diamond (carbon), substitutional sulfur impurity, net charge +1, 1 unpaired e⁻, 1E20 defects/cc, temperature 300 K, relaxation-time approx., free-carrier scattering omitted | r²SCAN + T-matrix and Boltzmann transport (remark: this method missed its lab check on dopants that give free carriers; leaves out scattering by the defect's spin or reorientation) | phonon frequency at 50% cumulative lattice thermal conductivity 5.4 THz | cutoff phonon mean free path for 50% accumulation of κ_lat 1300 nm
wurtzite InN (space group P63mc), Mg on In's site, charge -1, no free-carrier scattering, 1e20 defects/cm³, 300 K, relaxation-time approximation | r²SCAN + T-matrix and Boltzmann transport (remark: this method missed its lab check on dopants that give free carriers; the defect's scattering is probably a little low) | phonon frequency at 50% cumulative lattice thermal conductivity 1.7 THz | cutoff phonon mean free path for 50% accumulation of κ_lat 370 nm
elemental silicon (Si), substitutional iridium impurity, charge state +1, free-carrier scattering neglected, defect concentration 1 × 10²⁰ cm⁻³, T = 300 K, RTA | HSE06 (partly with r²SCAN force constants) + T-matrix and Boltzmann transport (remark: the same calculation in r2SCAN missed its lab check on dopants that give free carriers; from a small supercell, whose images affect the defect strongly) | phonon frequency at 50% cumulative lattice thermal conductivity 3.4 THz | cutoff phonon mean free path for 50% accumulation of κ_lat 95 nm
monoclinic HfO2 (space group P21/c), Ti on Hf's site, neutral, 1e20 defects/cm³, 300 K, relaxation-time approximation | r²SCAN + T-matrix and Boltzmann transport (remark: this method missed its lab check; the host's anharmonic force constants fit less well than usual) | phonon frequency at 50% cumulative lattice thermal conductivity 2.2 THz | cutoff phonon mean free path for 50% accumulation of κ_lat 41 nm
β-trisilicon tetranitride (space group P6₃/m, no. 176), sodium incorporated on the silicon sublattice, charge state -3, free-carrier scattering neglected, defect concentration 1 × 10²⁰ cm⁻³, T = 300 K, RTA | PBEsol (partly with r²SCAN force constants) + T-matrix and Boltzmann transport (remark: the same calculation in r2SCAN missed its lab check on dopants that give free carriers; the defect's scattering is probably a little low; this method makes the pure crystal's conductivity far too high) | phonon frequency at 50% cumulative lattice thermal conductivity 2.6 THz | cutoff phonon mean free path for 50% accumulation of κ_lat 210 nm
zinc blende carborundum, chlorine incorporated on the carbon sublattice, charge state +3, free-carrier scattering neglected, defect concentration 1 × 10²⁰ cm⁻³, T = 300 K, RTA | r²SCAN + T-matrix and Boltzmann transport (remark: this method missed its lab check on dopants that give free carriers; the defect's scattering is probably a little low; may not be converged in the phonon mesh) | phonon frequency at 50% cumulative lattice thermal conductivity 2.7 THz | cutoff phonon mean free path for 50% accumulation of κ_lat 1300 nm
alpha-Al2O3 (space group R-3c), P on O's site, charge -1, no free-carrier scattering, 1e20 defects/cm³, 300 K, relaxation-time approximation | PBEsol (partly with r²SCAN force constants) + T-matrix and Boltzmann transport (remark: the same calculation in r2SCAN missed its lab check on dopants that give free carriers; the defect's scattering is probably a little low) | phonon frequency at 50% cumulative lattice thermal conductivity 3.8 THz | cutoff phonon mean free path for 50% accumulation of κ_lat 55 nm
aluminium nitride (AlN), carbon incorporated on the aluminum sublattice, q = -1, C relaxed off-site, no electron–phonon scattering, defect density 1e20 cm⁻³, T = 300 K, relaxation time approximation | PBEsol (partly with r²SCAN force constants) + T-matrix and Boltzmann transport (remark: the same calculation in r2SCAN missed its lab check on dopants that give free carriers; the defect's scattering is probably a little low) | phonon frequency at 50% cumulative lattice thermal conductivity 3.3 THz | cutoff phonon mean free path for 50% accumulation of κ_lat 500 nm